At the r2SCAN level, Zr₅CoPb₃ (P6₃/mcm, hexagonal) shows a unit-cell edge length a of 8.787 angstrom and a length of lattice vector c of 5.861 angstrom.
According to HSE06, a neutral B interstitial in Ba3Mg4Au4 (Immm) (33-atom cell, from the pure elements) (remark: doubtful: it includes the strain energy of another functional's geometry) has a defect formation enthalpy ΔH_f of 2.12 eV.
At the vdW-DF2 level, an Ir-for-Sn substitution in NaCl-type SnSe (sublattice concentration 1/16) (remark: doubtful) shows a total magnetic moment per cell of 0.995 μB and a largest single-site spin moment (m_max) of 0.329 μB.
According to r2SCAN, InBiS₂ (010) (C2/m, monoclinic) (film 3.7 angstroms in thickness) has an EA of 4.67 eV.
According to r2SCAN, Rh₃Ga (Pm3̄m, cubic) has a formation energy of -0.28 eV atom⁻¹.
According to LDA, Rh₂NiInB (P4/mmm, tetragonal) has a computed E_gap of 0.00 eV.
At the r²SCAN+SOC level, a neutral C interstitial in Sr2NiCuAs2 (P-6m2) (24-atom cell, from the pure elements) (remark: doubtful: it includes the strain energy of another functional's geometry) shows a defect formation enthalpy ΔH_f of 2.53 eV.
At the r2SCAN level, a Cr-for-Ga substitution in β-GaN (doped with 6.25% chromium) shows a total magnetic moment per cell of 2.926 μB and a largest single-site spin moment (m_max) of 2.418 μB.
At the v2-sregTM level, a neutral W-on-Mo antisite in Nb2W2MoC5 (P3m1) (40-atom cell) shows a DOS within ~0.4 eV of E_F of 0.430 states/eV per atom.
At the LDA level, Ba2Mg3Ag (R-3m) shows a DOS within ~0.4 eV of E_F of 0.884 states/eV per atom.
According to PBEsol, the (101) surface of CoSn4 (P4/nbm) (8.3 Å film) has a DOS within ~0.2 eV of E_F of 0.640 states/eV per atom.
At the PBEsol level, neutral Ga on the Sc site in YScGa (P4/nmm, tetragonal) (supercell of 24 atoms) shows a DOS within ~0.4 eV of E_F of 1.193 states/eV per atom.
At the WC level, CaMgSn₂P₄O₁₆ (C2/m, monoclinic) shows a computed E_gap of 3.23 eV.
At the PBEsol level, Y₄SbAsSe₂ (P2/m, monoclinic) shows a DOS within ~0.4 eV of E_F of 0.356 states/eV per atom.
According to SG4, La₆IrCo (R3̄, rhombohedral) has a DOS within ~0.4 eV of E_F of 1.165 states/eV per atom.
At the PET-MAD-S 1.6 (machine-learned potential) level, Mg5CdY8Ag2 (I4/mmm) shows a formation energy of -0.21 eV atom⁻¹.
At the PBEsol level, a neutral Si vacancy (next to 3 Cu and 3 Ni) in Ca2Ni3CuSi2 (P3m1) (32-atom cell, from the pure elements) shows a defect formation enthalpy ΔH_f of 3.17 eV.
At the PBEsol level, a Nb-for-vanadium substitution (next to 8 V) in V₇Ru (Im3̄m, cubic) (sublattice concentration 1/28) shows a DOS within ~0.4 eV of E_F of 1.258 states/eV per atom.
According to r2SCAN, CuAuO₂ (101̄0) (P6₃/mmc, hexagonal) (film 5.2 angstroms in thickness) has an E_vac − E_F of 6.03 eV.
At the PBEsol level, Fe₅Ga (100) (Cmmm, orthorhombic) (film 7.8 angstroms in thickness) shows a surface energy of 2.56 J m-2.
According to HISS, NpI₃ (Cmcm, orthorhombic) has a largest single-site spin moment (m_max) of 3.888 μB.
At the HISS level, CdHg₃S₂Te₂ (112̄0) (R3m, rhombohedral) (film 10.9 angstroms in thickness) shows a computed minimum direct band gap of 1.513 eV.
At the r2SCAN level, a Cu-for-Mg substitution in ilmenite-type MgGeO₃ (sublattice concentration 1/8) shows a unit-cell edge length a of 4.943 angstrom, a length of lattice vector c of 13.76 angstrom, an average distance from the dopant site to its 6 nearest neighbors of 2.115 angstrom and a ΔV_atom/V_atom of 0.110 %.
At the HISS level, the (110) surface of Ga2NP (Pmc21) (15.2 Å film) (remark: doubtful: it includes the strain energy of another functional's geometry) shows a surface energy of 0.76 J m-2.
According to PBEsol, Mg₂Pd₅Al (100) (Pbam, orthorhombic) (film 13.5 angstroms in thickness) has an E_vac − E_F of 4.16 eV.
According to MACE-MPA-0 (machine-learned potential), ZrTiTeSe₂S (P2/m, monoclinic) (remark: doubtful: it includes the strain energy of another functional's geometry) has a formation energy of -1.15 eV atom⁻¹.
According to PBEsol, a Ga-for-Fe substitution in FeZnSn₂O₆ (R3, rhombohedral) (sublattice concentration 1/4) has a ΔE_sub of -1.28 eV.
According to OFR2, a neutral Mg vacancy in Mg3Ir2PtIn3 (P-62m) (27-atom cell, from the pure elements) (remark: doubtful: it includes the strain energy of another functional's geometry) has a defect formation enthalpy ΔH_f of 1.63 eV.
According to HSE06, a Ni-for-Co substitution in MoRuCoAl₉ (R3, rhombohedral) (sublattice concentration 1/4) (remark: doubtful: the cells may be in different spin or electronic states, so their differences needn't come from the stated change) has a DOS within ~0.4 eV of E_F of 0.143 states/eV per atom, a spin polarization P close to the Fermi level of -2.40 %, a total magnetic moment per cell of 4.953 μB and a largest single-site spin moment (m_max) of 1.735 μB.
According to HSE06+D3, a S-for-I substitution (site 1 of 2) in NbBr₂I₂ (Immm, orthorhombic) (sublattice concentration 1/16) has a unit-cell edge length a of 7.577 angstrom, a lattice parameter b of 8.666 angstrom, a length of lattice vector c of 10.22 angstrom, an average distance from the dopant site to its 2 nearest neighbors of 2.330 angstrom and a ΔV_atom/V_atom of -0.450 %.
At the HISS level, a Mo-for-vanadium substitution in V₃Ni (Pm3̄n, cubic) (sublattice concentration 1/24) shows a DOS within ~0.4 eV of E_F of 0.746 states/eV per atom.
At the PBEsol level, a (112̄0)-oriented slab of Ag₃Al (approximately 9 Å thick, with Mg on the outermost Ag sites) shows an E_vac − E_F of 3.29 eV.